At the PBEsol + transition-state theory with r2SCAN vibrations level, RuSi in #221 (0.2 at.% Si-rich) (remark: the same calculation in r2SCAN missed its lab check on diffusion in compounds; a lower path may exist) shows a Arrhenius activation energy at 300 °C of the net-transport (not tracer) diffusivity of Si of 3.68 eV, a log10 of the net-transport (not tracer) diffusivity of Si in cm²/s at 100 °C of -47.0, a log10 of the net-transport (not tracer) diffusivity of Si in cm²/s at 300 °C of -29.7 and a log10 of the net-transport (not tracer) diffusivity of Si in cm²/s at 400 °C of -24.9.

According to r2SCAN + transition-state theory with r2SCAN vibrations, ZrSi in #63 (at stoichiometry) (remark: this method missed its lab check on diffusion in compounds; a lower path may exist) has a Arrhenius activation energy at 300 °C of the net-transport (not tracer) diffusivity of Si (along c) of 3.07 eV, a log10 of the net-transport (not tracer) diffusivity of Si in cm²/s at 100 °C (along c) of -43.4, a log10 of the net-transport (not tracer) diffusivity of Si in cm²/s at 300 °C (along c) of -28.9, a log10 of the net-transport (not tracer) diffusivity of Si in cm²/s at 400 °C (along c) of -24.9, a prefactor of the net-transport (not tracer) diffusivity of Si (along c) of 0.01 cm²/s and an activation volume of the net-transport (not tracer) diffusivity of Si (along c) of 0.87 atomic volumes.

At the PBEsol + transition-state theory with r2SCAN vibrations level, LuSi in #63 (at stoichiometry) (remark: the same calculation in r2SCAN missed its lab check on diffusion in compounds; a lower path may exist) shows a Arrhenius activation energy at 300 °C of the net-transport (not tracer) diffusivity of Si (along c) of 3.03 eV, a log10 of the net-transport (not tracer) diffusivity of Si in cm²/s at 100 °C (along c) of -41.9, a log10 of the net-transport (not tracer) diffusivity of Si in cm²/s at 300 °C (along c) of -27.6 and a log10 of the net-transport (not tracer) diffusivity of Si in cm²/s at 400 °C (along c) of -23.7.

At the r2SCAN + transition-state theory with r2SCAN vibrations level, CaSi in #63 (0.2 at.% Si-rich) (remark: this method missed its lab check on diffusion in compounds; a lower path may exist; uses lower magnetic states in which it wasn't relaxed) shows a Arrhenius activation energy at 300 °C of the net-transport (not tracer) diffusivity of Si (along b) of 0.98 eV, a log10 of the net-transport (not tracer) diffusivity of Si in cm²/s at 100 °C (along b) of -19.1, a log10 of the net-transport (not tracer) diffusivity of Si in cm²/s at 300 °C (along b) of -14.4, a log10 of the net-transport (not tracer) diffusivity of Si in cm²/s at 400 °C (along b) of -13.2, a prefactor of the net-transport (not tracer) diffusivity of Si (along b) of 2e-06 cm²/s and an activation volume of the net-transport (not tracer) diffusivity of Si (along b) of 1.06 atomic volumes.

At the RPBE + transition-state theory with r2SCAN vibrations level, CoSi in #198 (at stoichiometry) (remark: the same calculation in r2SCAN missed its lab check on diffusion in compounds; a lower path may exist) shows a Arrhenius activation energy at 300 °C of the net-transport (not tracer) diffusivity of Si of 2.46 eV.

At the r2SCAN + transition-state theory with r2SCAN vibrations level, LaSi2 in #141 (at stoichiometry) (remark: this method missed its lab check on diffusion in compounds; leaves out a mechanism that could be faster; a lower path may exist) shows a Arrhenius activation energy at 300 °C of the net-transport (not tracer) diffusivity of Si (in the basal plane) of 1.35 eV, a log10 of the net-transport (not tracer) diffusivity of Si in cm²/s at 100 °C (in the basal plane) of -20.3, a log10 of the net-transport (not tracer) diffusivity of Si in cm²/s at 300 °C (in the basal plane) of -13.9, a log10 of the net-transport (not tracer) diffusivity of Si in cm²/s at 400 °C (in the basal plane) of -12.2, a prefactor of the net-transport (not tracer) diffusivity of Si (in the basal plane) of 0.009 cm²/s and an activation volume of the net-transport (not tracer) diffusivity of Si (in the basal plane) of 0.61 atomic volumes.

At the RPBE + transition-state theory with r2SCAN vibrations level, Ni3Si in #221 (0.2 at.% Ni-rich) (remark: the same calculation in r2SCAN missed its lab check on diffusion in compounds; uses lower magnetic states in which it wasn't relaxed) shows a Arrhenius activation energy at 300 °C of the net-transport (not tracer) diffusivity of Si of 2.81 eV, a log10 of the net-transport (not tracer) diffusivity of Si in cm²/s at 100 °C of -40.6, a log10 of the net-transport (not tracer) diffusivity of Si in cm²/s at 300 °C of -27.5 and a log10 of the net-transport (not tracer) diffusivity of Si in cm²/s at 400 °C of -23.8.

According to RPBE + transition-state theory with r2SCAN vibrations, NiSi in Pnma (0.2 at.% excess Si) (remark: the same calculation in r2SCAN missed its lab check on diffusion in compounds; a lower path may exist) has a Arrhenius activation energy at 300 °C of the net-transport (not tracer) diffusivity of Si (along b) of 1.73 eV, a log10 of the net-transport (not tracer) diffusivity of Si in cm²/s at 100 °C (along b) of -29.0, a log10 of the net-transport (not tracer) diffusivity of Si in cm²/s at 300 °C (along b) of -20.7 and a log10 of the net-transport (not tracer) diffusivity of Si in cm²/s at 400 °C (along b) of -18.5.

According to PBEsol + transition-state theory with r2SCAN vibrations, RhSi in #62 (0.2 at.% Si-rich) (remark: the same calculation in r2SCAN missed its lab check on diffusion in compounds; a lower path may exist) has a Arrhenius activation energy at 300 °C of the net-transport (not tracer) diffusivity of Si (along a) of 3.04 eV, a log10 of the net-transport (not tracer) diffusivity of Si in cm²/s at 100 °C (along a) of -43.3, a log10 of the net-transport (not tracer) diffusivity of Si in cm²/s at 300 °C (along a) of -29.0 and a log10 of the net-transport (not tracer) diffusivity of Si in cm²/s at 400 °C (along a) of -25.0.

According to r2SCAN + transition-state theory with r2SCAN vibrations, Ni2Si in #62 (0.2 at.% Ni-rich) (remark: this method missed its lab check on diffusion in compounds; a lower path may exist) has a Arrhenius activation energy at 300 °C of the net-transport (not tracer) diffusivity of Si (along a) of 2.57 eV, a log10 of the net-transport (not tracer) diffusivity of Si in cm²/s at 100 °C (along a) of -37.0, a log10 of the net-transport (not tracer) diffusivity of Si in cm²/s at 300 °C (along a) of -25.0, a log10 of the net-transport (not tracer) diffusivity of Si in cm²/s at 400 °C (along a) of -21.6, a prefactor of the net-transport (not tracer) diffusivity of Si (along a) of 0.004 cm²/s and an activation volume of the net-transport (not tracer) diffusivity of Si (along a) of 1.13 atomic volumes.

According to r2SCAN + transition-state theory with r2SCAN vibrations, Zr2Si in I4/mcm (stoichiometric crystal) (remark: this method missed its lab check on diffusion in compounds; a lower path may exist) has a Arrhenius activation energy at 300 °C of the net-transport (not tracer) diffusivity of Si (along c) of 4.12 eV, a log10 of the net-transport (not tracer) diffusivity of Si in cm²/s at 100 °C (along c) of -55.8, a log10 of the net-transport (not tracer) diffusivity of Si in cm²/s at 300 °C (along c) of -36.4, a log10 of the net-transport (not tracer) diffusivity of Si in cm²/s at 400 °C (along c) of -31.0, a prefactor of the net-transport (not tracer) diffusivity of Si (along c) of 0.7 cm²/s and an activation volume of the net-transport (not tracer) diffusivity of Si (along c) of 0.53 atomic volumes.

At the PBEsol + transition-state theory with r2SCAN vibrations level, CaSi2 in R-3m (0.2 at.% excess Si) (remark: the same calculation in r2SCAN missed its lab check on diffusion in compounds; a lower path may exist) shows a Arrhenius activation energy at 300 °C of the net-transport (not tracer) diffusivity of Si (in the basal plane) of 1.29 eV, a log10 of the net-transport (not tracer) diffusivity of Si in cm²/s at 100 °C (in the basal plane) of -17.4, a log10 of the net-transport (not tracer) diffusivity of Si in cm²/s at 300 °C (in the basal plane) of -12.7 and a log10 of the net-transport (not tracer) diffusivity of Si in cm²/s at 400 °C (in the basal plane) of -11.0.

According to r2SCAN + transition-state theory with r2SCAN vibrations, CoSi2 in #225 (0.2 at.% Si-rich) (remark: this method missed its lab check on diffusion in compounds; a lower path may exist) has a Arrhenius activation energy at 300 °C of the net-transport (not tracer) diffusivity of Si of 2.76 eV and an activation volume of the net-transport (not tracer) diffusivity of Si of 0.53 atomic volumes.

According to RPBE + transition-state theory with r2SCAN vibrations, TaSi2 in #180 (0.2 at.% Si-rich) (remark: the same calculation in r2SCAN missed its lab check on diffusion in compounds; a lower path may exist) has a Arrhenius activation energy at 300 °C of the net-transport (not tracer) diffusivity of Si (along c) of 3.47 eV, a log10 of the net-transport (not tracer) diffusivity of Si in cm²/s at 100 °C (along c) of -46.9, a log10 of the net-transport (not tracer) diffusivity of Si in cm²/s at 300 °C (along c) of -30.6 and a log10 of the net-transport (not tracer) diffusivity of Si in cm²/s at 400 °C (along c) of -26.1.

At the PBEsol + transition-state theory with r2SCAN vibrations level, TiSi in #62 (0.2 at.% Si-rich) (remark: the same calculation in r2SCAN missed its lab check on diffusion in compounds; leaves out a mechanism that could be faster; a lower path may exist) shows a Arrhenius activation energy at 300 °C of the net-transport (not tracer) diffusivity of Si (along a) of 3.16 eV, a log10 of the net-transport (not tracer) diffusivity of Si in cm²/s at 100 °C (along a) of -44.8, a log10 of the net-transport (not tracer) diffusivity of Si in cm²/s at 300 °C (along a) of -29.9 and a log10 of the net-transport (not tracer) diffusivity of Si in cm²/s at 400 °C (along a) of -25.8.

At the RPBE + transition-state theory with r2SCAN vibrations level, Ti5Si3 in #193 (0.2 at.% Si-rich) (remark: the same calculation in r2SCAN missed its lab check on diffusion in compounds; a lower path may exist) shows a Arrhenius activation energy at 300 °C of the net-transport (not tracer) diffusivity of Si (along c) of 2.37 eV, a log10 of the net-transport (not tracer) diffusivity of Si in cm²/s at 100 °C (along c) of -34.3, a log10 of the net-transport (not tracer) diffusivity of Si in cm²/s at 300 °C (along c) of -23.1 and a log10 of the net-transport (not tracer) diffusivity of Si in cm²/s at 400 °C (along c) of -20.0.

According to RPBE + transition-state theory with r2SCAN vibrations, Pd2Si in #189 (at stoichiometry) (remark: the same calculation in r2SCAN missed its lab check on diffusion in compounds; a lower path may exist; may depend on the cell's size; the crystal distorts easily, so it may depend on the cell) has a Arrhenius activation energy at 300 °C of the net-transport (not tracer) diffusivity of Si (in the basal plane) of 2.76 eV.

According to r2SCAN + transition-state theory with r2SCAN vibrations, ZrSi2 in #63 (0.2 at.% Zr-rich) (remark: this method missed its lab check on diffusion in compounds; a lower path may exist) has a Arrhenius activation energy at 300 °C of the net-transport (not tracer) diffusivity of Si (along c) of 0.37 eV, a log10 of the net-transport (not tracer) diffusivity of Si in cm²/s at 100 °C (along c) of -9.8, a log10 of the net-transport (not tracer) diffusivity of Si in cm²/s at 300 °C (along c) of -8.1, a log10 of the net-transport (not tracer) diffusivity of Si in cm²/s at 400 °C (along c) of -7.6, a prefactor of the net-transport (not tracer) diffusivity of Si (along c) of 1e-05 cm²/s and an activation volume of the net-transport (not tracer) diffusivity of Si (along c) of 0.04 atomic volumes.

At the PBEsol + transition-state theory with r2SCAN vibrations level, TiSi2 in Cmcm (stoichiometric crystal) (remark: the same calculation in r2SCAN missed its lab check on diffusion in compounds; leaves out a mechanism that could be faster; a lower path may exist) shows a Arrhenius activation energy at 300 °C of the net-transport (not tracer) diffusivity of Si (along a) of 1.73 eV, a log10 of the net-transport (not tracer) diffusivity of Si in cm²/s at 100 °C (along a) of -24.6, a log10 of the net-transport (not tracer) diffusivity of Si in cm²/s at 300 °C (along a) of -16.5 and a log10 of the net-transport (not tracer) diffusivity of Si in cm²/s at 400 °C (along a) of -14.3.

According to RPBE + transition-state theory with r2SCAN vibrations, HfSi in Pnma (0.2 at.% excess Hf) (remark: the same calculation in r2SCAN missed its lab check on diffusion in compounds; a lower path may exist) has a Arrhenius activation energy at 300 °C of the net-transport (not tracer) diffusivity of Si (along a) of 3.16 eV, a log10 of the net-transport (not tracer) diffusivity of Si in cm²/s at 100 °C (along a) of -46.0, a log10 of the net-transport (not tracer) diffusivity of Si in cm²/s at 300 °C (along a) of -31.1 and a log10 of the net-transport (not tracer) diffusivity of Si in cm²/s at 400 °C (along a) of -27.0.

According to PBEsol + transition-state theory with r2SCAN vibrations, ScSi in #63 (0.2 at.% Si-rich) (remark: the same calculation in r2SCAN missed its lab check on diffusion in compounds; a lower path may exist) has a Arrhenius activation energy at 300 °C of the net-transport (not tracer) diffusivity of Si (along c) of 2.53 eV, a log10 of the net-transport (not tracer) diffusivity of Si in cm²/s at 100 °C (along c) of -40.0, a log10 of the net-transport (not tracer) diffusivity of Si in cm²/s at 300 °C (along c) of -28.2 and a log10 of the net-transport (not tracer) diffusivity of Si in cm²/s at 400 °C (along c) of -24.8.

At the RPBE + transition-state theory with r2SCAN vibrations level, Hf2Si in #140 (at stoichiometry) (remark: the same calculation in r2SCAN missed its lab check on diffusion in compounds; a lower path may exist) shows a Arrhenius activation energy at 300 °C of the net-transport (not tracer) diffusivity of Si (along c) of 3.99 eV, a log10 of the net-transport (not tracer) diffusivity of Si in cm²/s at 100 °C (along c) of -53.9, a log10 of the net-transport (not tracer) diffusivity of Si in cm²/s at 300 °C (along c) of -35.1 and a log10 of the net-transport (not tracer) diffusivity of Si in cm²/s at 400 °C (along c) of -29.9.

According to RPBE + transition-state theory with r2SCAN vibrations, Pt2Si in #139 (0.2 at.% Pt-rich) (remark: the same calculation in r2SCAN missed its lab check on diffusion in compounds; a lower path may exist) has a Arrhenius activation energy at 300 °C of the net-transport (not tracer) diffusivity of Si (along c) of 2.82 eV, a log10 of the net-transport (not tracer) diffusivity of Si in cm²/s at 100 °C (along c) of -39.7, a log10 of the net-transport (not tracer) diffusivity of Si in cm²/s at 300 °C (along c) of -26.4 and a log10 of the net-transport (not tracer) diffusivity of Si in cm²/s at 400 °C (along c) of -22.8.

According to RPBE + transition-state theory with r2SCAN vibrations, Mo3Si in #223 (at stoichiometry) (remark: the same calculation in r2SCAN missed its lab check on diffusion in compounds; a lower path may exist) has a Arrhenius activation energy at 300 °C of the net-transport (not tracer) diffusivity of Si of 4.88 eV, a log10 of the net-transport (not tracer) diffusivity of Si in cm²/s at 100 °C of -65.3, a log10 of the net-transport (not tracer) diffusivity of Si in cm²/s at 300 °C of -42.3 and a log10 of the net-transport (not tracer) diffusivity of Si in cm²/s at 400 °C of -35.9.

At the RPBE + transition-state theory with r2SCAN vibrations level, IrSi in #62 (0.2 at.% Ir-rich) (remark: the same calculation in r2SCAN missed its lab check on diffusion in compounds; the perfect crystal would probably distort at 0 K; a lower path may exist; the crystal distorts easily, so it may depend on the cell; may not be converged with the cell's size) shows a Arrhenius activation energy at 300 °C of the net-transport (not tracer) diffusivity of Si (along a) of 1.87 eV, a log10 of the net-transport (not tracer) diffusivity of Si in cm²/s at 100 °C (along a) of -30.7, a log10 of the net-transport (not tracer) diffusivity of Si in cm²/s at 300 °C (along a) of -21.9 and a log10 of the net-transport (not tracer) diffusivity of Si in cm²/s at 400 °C (along a) of -19.4.

At the PBEsol + transition-state theory with r2SCAN vibrations level, Mo5Si3 in I4/mcm (0.2 at.% excess Mo) (remark: the same calculation in r2SCAN missed its lab check on diffusion in compounds; a lower path may exist) shows a Arrhenius activation energy at 300 °C of the net-transport (not tracer) diffusivity of Si (along c) of 1.77 eV, a log10 of the net-transport (not tracer) diffusivity of Si in cm²/s at 100 °C (along c) of -27.6, a log10 of the net-transport (not tracer) diffusivity of Si in cm²/s at 300 °C (along c) of -19.3 and a log10 of the net-transport (not tracer) diffusivity of Si in cm²/s at 400 °C (along c) of -17.0.

According to PBEsol + transition-state theory with r2SCAN vibrations, OsSi in #221 (at stoichiometry) (remark: the same calculation in r2SCAN missed its lab check on diffusion in compounds; a lower path may exist) has a Arrhenius activation energy at 300 °C of the net-transport (not tracer) diffusivity of Si of 3.31 eV, a log10 of the net-transport (not tracer) diffusivity of Si in cm²/s at 100 °C of -45.6, a log10 of the net-transport (not tracer) diffusivity of Si in cm²/s at 300 °C of -30.0 and a log10 of the net-transport (not tracer) diffusivity of Si in cm²/s at 400 °C of -25.7.

According to PBEsol + transition-state theory with r2SCAN vibrations, Ru2Si in #62 (at stoichiometry) (remark: the same calculation in r2SCAN missed its lab check on diffusion in compounds; a lower path may exist) has a Arrhenius activation energy at 300 °C of the net-transport (not tracer) diffusivity of Si (along c) of 4.01 eV, a log10 of the net-transport (not tracer) diffusivity of Si in cm²/s at 100 °C (along c) of -53.9, a log10 of the net-transport (not tracer) diffusivity of Si in cm²/s at 300 °C (along c) of -35.0 and a log10 of the net-transport (not tracer) diffusivity of Si in cm²/s at 400 °C (along c) of -29.8.

At the r2SCAN + transition-state theory with r2SCAN vibrations level, HfSi2 in #63 (0.2 at.% Si-rich) (remark: this method missed its lab check on diffusion in compounds; a lower path may exist) shows a Arrhenius activation energy at 300 °C of the net-transport (not tracer) diffusivity of Si (along b) of 2.72 eV, a log10 of the net-transport (not tracer) diffusivity of Si in cm²/s at 100 °C (along b) of -37.1, a log10 of the net-transport (not tracer) diffusivity of Si in cm²/s at 300 °C (along b) of -24.3, a log10 of the net-transport (not tracer) diffusivity of Si in cm²/s at 400 °C (along b) of -20.7, a prefactor of the net-transport (not tracer) diffusivity of Si (along b) of 0.5 cm²/s and an activation volume of the net-transport (not tracer) diffusivity of Si (along b) of 1.27 atomic volumes.

At the RPBE + transition-state theory with r2SCAN vibrations level, NbSi2 in #180 (0.2 at.% Nb-rich) (remark: the same calculation in r2SCAN missed its lab check on diffusion in compounds; a lower path may exist) shows a Arrhenius activation energy at 300 °C of the net-transport (not tracer) diffusivity of Si (along c) of 1.60 eV, a log10 of the net-transport (not tracer) diffusivity of Si in cm²/s at 100 °C (along c) of -25.8, a log10 of the net-transport (not tracer) diffusivity of Si in cm²/s at 300 °C (along c) of -18.2 and a log10 of the net-transport (not tracer) diffusivity of Si in cm²/s at 400 °C (along c) of -16.1.

According to RPBE + transition-state theory with r2SCAN vibrations, PdSi in #62 (0.2 at.% Si-rich) (remark: the same calculation in r2SCAN missed its lab check on diffusion in compounds; a lower path may exist) has a Arrhenius activation energy at 300 °C of the net-transport (not tracer) diffusivity of Si (along a) of 2.35 eV, a log10 of the net-transport (not tracer) diffusivity of Si in cm²/s at 100 °C (along a) of -30.4, a log10 of the net-transport (not tracer) diffusivity of Si in cm²/s at 300 °C (along a) of -20.2 and a log10 of the net-transport (not tracer) diffusivity of Si in cm²/s at 400 °C (along a) of -17.1.

According to PBEsol + transition-state theory with r2SCAN vibrations, Rh2Si in #62 (at stoichiometry) (remark: the same calculation in r2SCAN missed its lab check on diffusion in compounds; a lower path may exist) has a Arrhenius activation energy at 300 °C of the net-transport (not tracer) diffusivity of Si (along b) of 4.33 eV, a log10 of the net-transport (not tracer) diffusivity of Si in cm²/s at 100 °C (along b) of -58.0, a log10 of the net-transport (not tracer) diffusivity of Si in cm²/s at 300 °C (along b) of -37.7 and a log10 of the net-transport (not tracer) diffusivity of Si in cm²/s at 400 °C (along b) of -32.0.